First-principles data

Formula	Symmetry	Functional	Result
V5ReSi2	P-4b2	DFT (r2SCAN)	density 7.74 g/cm³; energy above competing phases 155 meV/atom; cohesive energy 5.47 eV/atom; states at Fermi level 0.55 per eV per atom
FePt4Ga3	R3	DFT (r2SCAN)	density 14.67 g/cm³; energy above competing phases 63 meV/atom; cohesive energy 5.04 eV/atom; states at Fermi level 0.20 per eV per atom
MnNi2Pt3	P4/mmm	DFT (r2SCAN)	density 15.39 g/cm³; energy above competing phases 11 meV/atom; cohesive energy 5.27 eV/atom; states at Fermi level 0.65 per eV per atom
InZr4N5	R-3m	DFT (r2SCAN)	density 6.53 g/cm³; cohesive energy 6.45 eV/atom; states at Fermi level 0.187 per eV per atom